CuTlTe2 [I-42d] by LDA => minimum optical phonon frequency ω_min at the Γ point (imaginary modes negative) 38.38 cm-1
Sr2AuP (strontium gold phosphide) [R-3m, #166] by rMS-RPBEl => E_f -0.88 eV per atom
Sn2Ge5C [Cmm2, #35], (100) in-plane biaxial strain of +1.6% by PET-OMat-S (machine-learned potential) (remark: without LO-TO splitting) => highest Γ-point phonon frequency 443 cm-1
KNaPb2Br6 (potassium sodium lead bromide) [R3, #146], uniaxially strained by +0.8% along [1-100] by r2SCAN => volume 36.1 A^3/atom